Calculated properties

[r2SCAN] Ba4 In1 O12 Pu3 (space group Im-3m, cubic): net magnetization = 0.39 T, spin polarization at EF = 100 %
[r2SCAN] ScAlCO (space group P63mc): electron band mass = 0.65 m₀